First-principles data

When the (0 0 1) surface plane of α-PbF<sub>2</sub> (Pnma) (film thickness 11.5 Å) is calculated with CHGNet 0.3.0 (machine-learned potential), the surface energy per unit area is 0.2 J m-2. When the (111) surface of L12 Ni3Fe (Pm-3m) (4.0 Å film) is calculated with EAM (force field), the surface energy per unit area is 1.7 J m-2. We ran GGA-PBE on the (1 0 0) surface plane of costibite CoSbS (Pmn2<sub>1</sub>) (film thickness 8.9 Å) (remark: doubtful: it includes the strain energy of another functional's geometry) and found that its surface energy per unit area is 1.1 J m-2. When the (0001) surface plane of MnCo<sub>2</sub> (P-3m1) (film thickness 11.9 Å) is calculated with MEAM (force field), the surface energy per unit area is 1.8 J m-2. We ran r²SCAN on the (1 1 1) surface plane of CaF2-type NiSi<sub>2</sub> (film thickness 12.6 Å) (remark: doubtful: it includes the strain energy of another functional's geometry) and found that its surface energy per unit area is 1.1 J m-2. When the (1 1 0) surface plane of CoTi (Pm-3m) (film thickness 16.6 Å) is calculated with RPBE (remark: doubtful: it includes the strain energy of another functional's geometry), the surface energy per unit area is 1.7 J m-2. When the (0 0 1) surface plane of Pt2Mo-type VNi<sub>2</sub> (Immm) (film thickness 7.5 Å) is calculated with MEAM (force field), the surface energy per unit area is 2.4 J m-2. When the (11-20) surface plane of YScInN<sub>3</sub> (P3m1) (film thickness 6.7 Å) is calculated with GGA-PBE, the surface energy per unit area is 1.8 J m-2. We ran DFT-LDA on the (1 0 0) surface plane of WNb (Cmmm) (film thickness 8.0 Å) and found that its surface energy per unit area is 3.6 J m-2. When the (11-20) surface plane of PtCoOSe (R3m) (film thickness 9.4 Å) is calculated with SevenNet-l3i5 (machine-learned potential), the surface energy per unit area is 0.1 J m-2. We ran r²SCAN on the (1 0 0) surface plane of PdAuSn<sub>8</sub> (C222) (film thickness 9.9 Å) and found that its surface energy per unit area is 0.6 J m-2. We ran DFT-LDA on the (1 1 0) surface plane of AlN (F-43m) (film thickness 7.8 Å) and found that its surface energy per unit area is 2.6 J m-2. We ran EAM (force field) on the (100) surface of FeCoNi (I4mm) (3.7 Å film) and found that its surface energy per unit area is 2.0 J m-2. We ran GGA-PBEsol on the (1 0 0) surface plane of ordered GaP<sub>0.4</sub>As<sub>0.6</sub> (Imm2) (film thickness 3.9 Å) and found that its surface energy per unit area is 0.6 J m-2. When the (11-20) surface of Al2PAs (R3m) (13.8 Å film) is calculated with GGA-PBEsol, the surface energy per unit area is 0.9 J m-2. When the (1 1 0) surface plane of NbCo<sub>2</sub>Al (P4/mmm) (film thickness 3.9 Å) is calculated with PET-OMat-S (machine-learned potential), the surface energy per unit area is 2.0 J m-2. We ran r²SCAN on the (11-20) surface plane of PdNiSi<sub>4</sub> (R-3m) (film thickness 7.9 Å) (remark: doubtful: it includes the strain energy of another functional's geometry) and found that its surface energy per unit area is 0.9 J m-2. We ran PET-OMAD-S (machine-learned potential) on the (10-10) surface of δ′-NbN (P63/mmc) (5.1 Å film) and found that its surface energy per unit area is 1.9 J m-2. We ran SevenNet-l3i5 (machine-learned potential) on the (10-10) surface plane of wurtzite ZnO (P6<sub>3</sub>mc) (film thickness 8.5 Å) and found that its surface energy per unit area is 0.8 J m-2. We ran r²SCAN on the (10-10) surface plane of alpha-Li<sub>3</sub>N (film thickness 18.8 Å) (remark: doubtful: it includes the strain energy of another functional's geometry) and found that its surface energy per unit area is 0.6 J m-2. We ran GGA-PBEsol on the (0 1 0) surface plane of YAlGe (Cmcm) (film thickness 10.3 Å) and found that its surface energy per unit area is 1.4 J m-2. When the (0 0 1) surface plane of Ni<sub>3</sub>In<sub>2</sub>Sb<sub>2</sub> (C2/m) (film thickness 5.1 Å) is calculated with GGA-PBE, the surface energy per unit area is 0.8 J m-2. We ran r2SCAN+rVV10 on the (001) surface of MoO2 (Fd-3m) (4.1 Å film) (remark: doubtful: it includes the strain energy of another functional's geometry) and found that its surface energy per unit area is 0.6 J m-2. We ran GGA-PBEsol on the (110) surface of LaGaSb2 (C2221) (4.3 Å film) and found that its surface energy per unit area is 0.9 J m-2. When the (1 0 0) surface plane of TiNiGe (Pnma) (film thickness 6.1 Å) is calculated with PET-OMat-S (machine-learned potential), the surface energy per unit area is 1.9 J m-2. We ran MACE-MPA-0 (machine-learned potential) on the (100) surface of NaAlGe (P4/nmm) (4.2 Å film) and found that its surface energy per unit area is 0.6 J m-2. When the (1 0 0) surface plane of C54 TiSi<sub>2</sub> (Fddd) (film thickness 7.2 Å) is calculated with GGA-PBE, the surface energy per unit area is 2.1 J m-2. We ran r²SCAN on the (1 0 0) surface plane of AgCuAl (Imm2) (film thickness 4.5 Å) and found that its surface energy per unit area is 1.4 J m-2. When the (11-20) surface plane of CuAl (R-3m) (film thickness 4.1 Å) is calculated with WC (remark: doubtful: it includes the strain energy of another functional's geometry), the surface energy per unit area is 1.6 J m-2. We ran GGA-PBEsol on the (1 0 0) surface plane of BaAl<sub>4</sub> (I4/mmm) (film thickness 11.3 Å) and found that its surface energy per unit area is 0.9 J m-2. When the (11-20) surface plane of ordered ZnS<sub>0.5</sub>Se<sub>0.5</sub> (P3m1) (film thickness 9.9 Å) is calculated with revPBE+D3(BJ) (remark: doubtful: it includes the strain energy of another functional's geometry), the surface energy per unit area is 0.6 J m-2. We ran SevenNet-l3i5+D3(BJ) (machine-learned potential) on the (11-20) surface plane of ordered InP<sub>0.5</sub>As<sub>0.5</sub> (R3m) (film thickness 8.6 Å) and found that its surface energy per unit area is 0.7 J m-2.